Calculated properties

DFT-PBEsol run on Mn2VS4 in C2/m finished: bulk modulus = 83 GPa
DFT-r2SCAN run on tetragonal zirconium cobalt phosphide (ZrCo4P2) in P42/mnm (remark: doubtful) finished: bulk modulus = 173 GPa